First-principles data

r2SCAN meta-GGA run on non-crystalline Ga-Zn oxide of metal composition Ga:Zn = 2:1, O atom (bonded to 2 Ga and 1 Zn; 2.79 Å from the defect) at interstitial H (charge -1; as H on metal; nearest metals Ga at 1.7 Å, Ga at 1.8 Å, Zn at 2.7 Å, Zn at 3.0 Å and Ga at 3.1 Å) (remark: such values missed their lab check; a learned potential made the glass; usually not the lowest form at this charge) finished: ¹⁷O quadrupolar coupling constant C_Q = 5.87 MHz, asymmetry parameter of the nuclear quadrupole interaction = 0.25
r2SCAN meta-GGA run on a-In–Ga–Zn–O with cation ratio In:Ga:Zn = 1:4:1, O atom (bonded to 2 Ga and 1 Zn; 3.33 Å from the defect) at interstitial H (charge -1; as H on metal; nearest metals Zn at 1.8 Å, In at 1.9 Å, Ga at 2.9 Å, Zn at 2.9 Å and In at 3.1 Å) (remark: such values missed their lab check; a learned potential made the glass; usually not the lowest form at this charge) finished: ¹⁷O quadrupolar coupling constant C_Q = 4.79 MHz, asymmetry parameter of the nuclear quadrupole interaction = 0.70
LAK on r2SCAN geometries run on non-crystalline In-Ga oxide of metal composition In:Ga = 1:5, O atom (bonded to 1 In and 2 Ga; 2.95 Å from the defect) at an O vacancy (charge 0; the missing O was bonded to 1 In and 2 Ga; nearest metals In at 1.4 Å, Ga at 1.5 Å, Ga at 2.5 Å, In at 3.4 Å and Ga at 3.6 Å) (remark: such values missed their lab check; a learned potential made the glass) finished: ¹⁷O quadrupolar coupling constant C_Q = 5.06 MHz
r2SCAN meta-GGA run on non-crystalline In-Ga oxide of metal composition In:Ga = 2:1, O atom (bonded to 3 Ga; 2.49 Å from the defect) at an O vacancy (charge 0; the missing O was bonded to 2 In and 1 Ga; nearest metals Ga at 1.7 Å, In at 1.9 Å, In at 2.4 Å, In at 3.0 Å and Ga at 3.1 Å) (remark: such values missed their lab check; a learned potential made the glass) finished: ¹⁷O quadrupolar coupling constant C_Q = 5.73 MHz, asymmetry parameter of the nuclear quadrupole interaction = 0.64
r2SCAN meta-GGA run on a-InGaZnO4, O atom (bonded to 2 In and 1 Ga; 3.07 Å from the defect) at interstitial H (charge -1; as a hydroxyl; nearest metals Ga at 2.6 Å, Ga at 2.7 Å, In at 2.9 Å, Ga at 3.0 Å and Ga at 3.4 Å) (remark: such values missed their lab check; a learned potential made the glass; metals trap two of the electrons, and in HSE06 such forms are almost never as stable as charge +1; includes a lasting rearrangement of the glass) finished: ¹⁷O quadrupolar coupling constant C_Q = 5.16 MHz, asymmetry parameter of the nuclear quadrupole interaction = 0.51
r2SCAN with semicore states run on non-crystalline In-Ga oxide of metal composition In:Ga = 1:2, O atom (bonded to 2 In and 1 Ga at 1.82 to 2.15 Å), no defects, quench #6 (remark: such values missed their lab check; a learned potential made the glass) finished: ¹⁷O quadrupolar coupling constant C_Q = 5.22 MHz
HSE06 on r2SCAN geometries run on amorphous In-Zn oxide (In:Zn = 1:3), O atom (bonded to 2 In and 2 Zn; 3.39 Å from the defect) at interstitial H (charge +1; as a hydroxyl; nearest metals Zn at 2.4 Å, Zn at 2.5 Å, In at 2.6 Å, In at 2.7 Å and In at 2.7 Å) (remark: such values missed their lab check; a learned potential made the glass) finished: ¹⁷O quadrupolar coupling constant C_Q = 2.79 MHz
r2SCAN meta-GGA run on non-crystalline Ga-Zn oxide of metal composition Ga:Zn = 1:1, O atom (bonded to 2 Ga and 1 Zn; 2.88 Å from the defect) at an O vacancy holding one H (charge +1; as H on metal; the missing O was bonded to 2 Ga and 1 Zn; nearest metals Zn at 1.9 Å, Ga at 2.0 Å, Ga at 3.1 Å, Zn at 3.3 Å and Zn at 3.5 Å) (remark: such values missed their lab check; a learned potential made the glass; the sign means little, as η is near 1) finished: ¹⁷O quadrupolar coupling constant C_Q = -3.26 MHz, asymmetry parameter of the nuclear quadrupole interaction = 0.98
r2SCAN meta-GGA run on non-crystalline Ga-Zn oxide of metal composition Ga:Zn = 1:5, O atom (bonded to 5 Zn; to 4 Zn without the defect; 3.56 Å from the defect) at an O vacancy (charge +2; the missing O was bonded to 4 Zn; nearest metals Zn at 2.3 Å, Zn at 2.4 Å, Zn at 2.6 Å, Zn at 3.3 Å and Zn at 3.4 Å) (remark: such values missed their lab check; a learned potential made the glass) finished: ¹⁷O quadrupolar coupling constant C_Q = 2.51 MHz, asymmetry parameter of the nuclear quadrupole interaction = 0.36
r2SCAN with semicore states run on non-crystalline Ga-Zn oxide of metal composition Ga:Zn = 5:1, O atom (bonded to 2 Ga and 1 Zn at 1.86 to 2.01 Å), no defects, quench #5 (remark: such values missed their lab check; a learned potential made the glass) finished: ¹⁷O quadrupolar coupling constant C_Q = 5.51 MHz